DFT results

Calculations on the reaction H2O* + Br* → HBr* + OH* on W(110) with optB88-vdW//rev-vdW-DF2 (remark: the same calculation in rev-vdW-DF2 missed its lab check) yield a barrier height from the separately adsorbed reactants of 1.21 eV.
With HSE06-D3(BJ)//r2SCAN+rVV10, we obtain for the reaction O-H* + HfCp(NMe2)3 → O-Hf(C5H5)(NMe2)2* + HNMe2 (HfCp(NMe2)3 = (cyclopentadienyl)tris(dimethylamido)hafnium) at a full inhibitor layer of benzotriazole (bound by benzotriazole + OH* → C6H4N3* + H2O; 2.1 per nm²) on amorphous SiO2 with 4.1 OH per nm² (1.45 nm² cell) (remark: not checked against measurements; one patch of a glass that a learned potential made; the slab has a lower form) an E(adsorbed products) − E(separated reactants) of -1.74 eV and a reaction energy between isolated reactants and isolated products of -1.47 eV.